Calculated properties

Q: What does HSE06 give for trirutile CoTa2O6?
A: The cutoff MFP giving half of the total lattice thermal conductivity at 300 K by the BTE with the HSE06 hybrid functional is 21.0 nm and the Γ_4ph/Γ_total of heat-carrying modes (300 K, BTE, HSE06) is 11.4 %.

Q: What does HSE06 give for NiV2Te2O10 (space group P-1)?
A: The cutoff MFP giving half of the total lattice thermal conductivity at 300 K by the BTE with the HSE06 hybrid functional is 9.6 nm and the Γ_4ph/Γ_total of heat-carrying modes (300 K, BTE, HSE06) is 14.9 %.

Q: What does HSE06 give for NiSiO3 (space group C2/c)?
A: The cutoff MFP giving half of the total lattice thermal conductivity at 300 K by the BTE with the HSE06 hybrid functional is 12.4 nm and the Γ_4ph/Γ_total of heat-carrying modes (300 K, BTE, HSE06) is 13.9 %.

Q: What does HSE06 give for Ho2CuS (space group Cmcm)?
A: The cutoff MFP giving half of the total lattice thermal conductivity at 300 K by the BTE with the HSE06 hybrid functional is 25.9 nm and the Γ_4ph/Γ_total of heat-carrying modes (300 K, BTE, HSE06) is 17.2 %.

Task: estimate the HSE06 result for Gd3ScO6 (space group Cmc21).
Answer: cutoff MFP giving half of the total lattice thermal conductivity at 300 K by the BTE with the HSE06 hybrid functional 44.0 nm and Γ_4ph/Γ_total of heat-carrying modes (300 K, BTE, HSE06) 9.0 %

Q: What does HSE06 give for Cu3InO6 (space group Cmmm)?
A: The cutoff MFP giving half of the total lattice thermal conductivity at 300 K by the BTE with the HSE06 hybrid functional is 105.3 nm, the Γ_4ph/Γ_total of heat-carrying modes (300 K, BTE, HSE06) is 12.3 % and the Δκ_L/κ_L from natural to isotopically pure composition (HSE06, 300 K) is 0.65 %.

Task: estimate the HSE06 result for rhombohedral CuFeO2.
Answer: cutoff MFP giving half of the total lattice thermal conductivity at 300 K by the BTE with the HSE06 hybrid functional 125.9 nm and Γ_4ph/Γ_total of heat-carrying modes (300 K, BTE, HSE06) 10.5 %

Q: What does HSE06 give for MgGaVO4 (space group P4122)?
A: The cutoff MFP giving half of the total lattice thermal conductivity at 300 K by the BTE with the HSE06 hybrid functional is 142.4 nm, the Γ_4ph/Γ_total of heat-carrying modes (300 K, BTE, HSE06) is 2.3 % and the fraction of bulk lattice thermal conductivity retained at a grain size of 50 nm at 300 K (HSE06) is 31.6 %.

Q: What does HSE06 give for ilmenite-type MnSnO3 (space group R-3)?
A: The cutoff MFP giving half of the total lattice thermal conductivity at 300 K by the BTE with the HSE06 hybrid functional is 56.4 nm and the Γ_4ph/Γ_total of heat-carrying modes (300 K, BTE, HSE06) is 7.7 %.

Task: estimate the HSE06 result for CaTbRuH6 (space group F-43m).
Answer: cutoff MFP giving half of the total lattice thermal conductivity at 300 K by the BTE with the HSE06 hybrid functional 44.5 nm and Γ_4ph/Γ_total of heat-carrying modes (300 K, BTE, HSE06) 14.0 %

Task: estimate the HSE06 result for V4O7F5 (space group P1).
Answer: cutoff MFP giving half of the total lattice thermal conductivity at 300 K by the BTE with the HSE06 hybrid functional 4.2 nm and Γ_4ph/Γ_total of heat-carrying modes (300 K, BTE, HSE06) 20.0 %

Q: What does HSE06 give for Zr2TlN MAX phase?
A: The cutoff MFP giving half of the total lattice thermal conductivity at 300 K by the BTE with the HSE06 hybrid functional is 26.1 nm and the Γ_4ph/Γ_total of heat-carrying modes (300 K, BTE, HSE06) is 6.7 %.

Q: What does HSE06 give for Ti2V4O9 (space group P-3c1)?
A: The cutoff MFP giving half of the total lattice thermal conductivity at 300 K by the BTE with the HSE06 hybrid functional is 55.6 nm and the Γ_4ph/Γ_total of heat-carrying modes (300 K, BTE, HSE06) is 2.7 %.

Task: estimate the HSE06 result for triclinic NiV2O6.
Answer: cutoff MFP giving half of the total lattice thermal conductivity at 300 K by the BTE with the HSE06 hybrid functional 24.4 nm, Γ_4ph/Γ_total of heat-carrying modes (300 K, BTE, HSE06) 7.9 % and Δκ_L/κ_L from natural to isotopically pure composition (HSE06, 300 K) 0.28 %

Q: What does HSE06 give for GdNbO4 (space group C2/c)?
A: The cutoff MFP giving half of the total lattice thermal conductivity at 300 K by the BTE with the HSE06 hybrid functional is 16.4 nm and the Γ_4ph/Γ_total of heat-carrying modes (300 K, BTE, HSE06) is 9.5 %.

Task: estimate the HSE06 result for GaZrSe (space group P4/nmm).
Answer: cutoff MFP giving half of the total lattice thermal conductivity at 300 K by the BTE with the HSE06 hybrid functional 19.6 nm and Γ_4ph/Γ_total of heat-carrying modes (300 K, BTE, HSE06) 11.0 %

Task: estimate the HSE06 result for SrLaMgRuO6 (space group Pc).
Answer: cutoff MFP giving half of the total lattice thermal conductivity at 300 K by the BTE with the HSE06 hybrid functional 56.6 nm and Γ_4ph/Γ_total of heat-carrying modes (300 K, BTE, HSE06) 6.0 %

Q: What does HSE06 give for KNaGdNbO5 (space group P4/nmm)?
A: The cutoff MFP giving half of the total lattice thermal conductivity at 300 K by the BTE with the HSE06 hybrid functional is 16.7 nm, the Γ_4ph/Γ_total of heat-carrying modes (300 K, BTE, HSE06) is 12.5 % and the fraction of bulk lattice thermal conductivity retained at a grain size of 50 nm at 300 K (HSE06) is 73 %.

Q: What does HSE06 give for Y4Ga2O (space group P21/m)?
A: The cutoff MFP giving half of the total lattice thermal conductivity at 300 K by the BTE with the HSE06 hybrid functional is 21.0 nm and the Γ_4ph/Γ_total of heat-carrying modes (300 K, BTE, HSE06) is 11.4 %.

Task: estimate the HSE06 result for Ba3MoN3 (space group P63/m).
Answer: cutoff MFP giving half of the total lattice thermal conductivity at 300 K by the BTE with the HSE06 hybrid functional 40.0 nm and Γ_4ph/Γ_total of heat-carrying modes (300 K, BTE, HSE06) 11.1 %

Q: What does HSE06 give for Mg3NiO4 (space group Pm-3m)?
A: The cutoff MFP giving half of the total lattice thermal conductivity at 300 K by the BTE with the HSE06 hybrid functional is 198.7 nm and the Γ_4ph/Γ_total of heat-carrying modes (300 K, BTE, HSE06) is 6.0 %.

Q: What does HSE06 give for YCu2O4 (space group C2/c)?
A: The cutoff MFP giving half of the total lattice thermal conductivity at 300 K by the BTE with the HSE06 hybrid functional is 72.0 nm and the Γ_4ph/Γ_total of heat-carrying modes (300 K, BTE, HSE06) is 2.6 %.

Q: What does HSE06 give for Sr5Nb4O15 (space group P-3c1)?
A: The cutoff MFP giving half of the total lattice thermal conductivity at 300 K by the BTE with the HSE06 hybrid functional is 10.2 nm, the mean phonon thermal conductivity κ_ph at 300 K for isotopically pure material (Boltzmann transport, HSE06) is 2.04 W/(m·K) and the Γ_4ph/Γ_total of heat-carrying modes (300 K, BTE, HSE06) is 9.4 %.

Task: estimate the HSE06 result for PbSb2O6-type MnSb2O6.
Answer: cutoff MFP giving half of the total lattice thermal conductivity at 300 K by the BTE with the HSE06 hybrid functional 40.9 nm and Γ_4ph/Γ_total of heat-carrying modes (300 K, BTE, HSE06) 8.0 %